Simulation summary

Compound, Case, Theory, Remark, Vacuum level with the adsorbate relative to that of the adsorbate-free surface [eV]
amorphous InGaZnO4 with 6.9 OH per nm², "adsorbed product of the step O-H* + O-SiHCl2* → (O)2SiHCl* + HCl (earlier: SiHCl3 binds at O-H and loses Cl as HCl), coverage 0.86 per nm²", r2SCAN on r2SCAN+rVV10 geometries, "one small patch, and a learned potential made the glass; the surface is metastable, as it has a lower form; the product may have lower forms", 0.12